Simulation summary

With vdW-DF-cx, we obtain for the (10-10) Mg₄NiAu₂ surface (space group R-3m) (slab thickness = 3.9 Å) an electronic DOS in a window of about ±0.2 eV centered on the Fermi energy of 0.446 states/eV per atom. With LDA, we obtain for the (001) surface of ScGaAl (space group Pnma) (7.9 Å film) an electronic DOS in a window of about ±0.2 eV centered on the Fermi energy of 0.658 states/eV per atom. Calculations on the (100) Au₄In surface (space group I4/m) (slab thickness = 13.2 Å) with TM yield an electronic DOS in a window of about ±0.2 eV centered on the Fermi energy of 0.269 states/eV per atom. Calculations on Ba₂AuCu (space group R3m) with LDA yield an electronic DOS in a window of about ±0.2 eV centered on the Fermi energy of 0.677 states/eV per atom and an average band velocity magnitude at EF of 3.517 10⁵ m/s. Calculations on the (10-10) MgYPd₄Sn₂ surface (space group R-3m) (slab thickness = 5.3 Å) with r²SCAN yield an electronic DOS in a window of about ±0.2 eV centered on the Fermi energy of 0.454 states/eV per atom. With HISS, we obtain for the (110) Mg₄Sc₃Ag surface (space group P4/mmm) (slab thickness = 12.3 Å) an electronic DOS in a window of about ±0.2 eV centered on the Fermi energy of 0.640 states/eV per atom. Calculations on Pt₂CuAl (space group I4/mmm) with LDA yield an electronic DOS in a window of about ±0.2 eV centered on the Fermi energy of 0.235 states/eV per atom and an average band velocity magnitude at EF of 9.680 10⁵ m/s. With LDA, we obtain for the (001) TaVSi surface (space group Pnma) (slab thickness = 3.9 Å) an electronic DOS in a window of about ±0.2 eV centered on the Fermi energy of 0.831 states/eV per atom. Calculations on the (11-20) TaVB₄ surface (space group P6/mmm) (slab thickness = 4.6 Å) with HSE12s yield an electronic DOS in a window of about ±0.2 eV centered on the Fermi energy of 0.305 states/eV per atom. Calculations on the (100) LaRhNiAl₂ surface (space group P4/nmm) (slab thickness = 8.5 Å) with HSE06 yield an electronic DOS in a window of about ±0.2 eV centered on the Fermi energy of 0.570 states/eV per atom. With r²SCAN, we obtain for the (010) Ba₅Ca surface (space group Amm2) (slab thickness = 4.3 Å) (remark: doubtful: the cells may differ in a second way, such as a distortion that only some of them made, so their differences needn't come from the stated change) an electronic DOS in a window of about ±0.2 eV centered on the Fermi energy of 2.309 states/eV per atom. Calculations on the (11-20) LaHfGe₃ surface (space group P6₃/mmc) (slab thickness = 12.8 Å) with SOGGA yield an electronic DOS in a window of about ±0.2 eV centered on the Fermi energy of 0.349 states/eV per atom.